DFT results

| compound | space group | system | functional | result |
|---|---|---|---|---|
| Pt5SSc | P4/mmm | - | HSE06 | enthalpy of formation -0.71 eV/atom |
| Al3InPSb3 | R3m | under uniaxial strain of -1% in the [11-20] direction | r2SCAN | volume per atom 28.3 Å³/atom |
| N4TiV2Zr | Pmmm | - | SevenNet-l3i5 (machine-learned potential) | volume per atom 10.1 Å³/atom |
| Cd2Hg3Te8Zn3 | P3m1 | - | optPBE-vdW | volume per atom 34.4 Å³/atom |
| Zr4CdAg | P4/mmm | - | r2SCAN | density 7.411 g/cc; nearest-neighbor distance averaged over all atoms 3.084 Å; a-axis lattice constant 3.213 Å; cell length c 12.70 Å; ⟨dNN⟩ (Cd site, 12-fold coordination) 3.174 Å |
| Ge3Si5 | R3m | - | MACE-MPA-0 (machine-learned potential) | enthalpy of formation 0.02 eV/atom |
| Mo2NbRu | Imm2 | - | PET-OMAD-S (machine-learned potential) | lowest zone-center optical phonon frequency (negative if imaginary) 108.3 1/cm |
| Nb2AlC | R-3m | +3% biaxial strain in the (0001) plane | HSE06 | lowest zone-center optical phonon frequency (negative if imaginary) 167.1 1/cm |